Calculated properties

compound, symmetry, system, method, calculated band gap [eV], experiment
Li3NbO4, I4/mmm, at 6 GPa, DFT-PBEsol, 1.15, -
Ta6CN5, P-31m, -, DFT-PBEsol, 0.00, -
YCd2AsO6, "R3, No. 146", -, evGW0@r²SCAN, 3.87, -
half-Heusler LuNiSb, F-43m, -, hybrid DFT (HSE06), 0.36, -
AuLaO2, "P21/m, No. 11", -, M06-2X, 6.07, -
Rb2Na2HgAs2, R-3m, -, DD-r²SCANH, 1.79, -
Li2Ga2Se3S, C2, -, hybrid DFT (HSE06), 3.39, -
LiSc2NbO6, "R3, No. 146", -, hybrid DFT (HSE06), 5.43, -
BaAs2, P21/m, on the lattice of CaAs2, TASK, 0.00, -
GaAl3As3Sb, Amm2, -, hybrid DFT (HSE06), 0.88, -
γ-TeO2, -, -, revPBE0, 5.00, TeO2 (amorphous): optical gap = 3.37 eV
MgZnS2, "I41/amd, No. 141", -, AM05, 0.96, -
Ge2Si, "Imm2, No. 44", -1.5% uniaxial strain parallel to [001], DFT (LDA), 0.35, -
zircon-type HfSiO4, -, -, hybrid DFT (HSE06), 7.23, HfSiO4 (amorphous): band gap = 6.0 eV
Al3PAs2, "I-4m2, No. 119", biaxially strained by +1.6% in the (110) plane, hybrid DFT (HSE06), 1.95, -
La3CoAl3Si2, "P-62m, No. 189", -, DFT-PBEsol, 0.00, -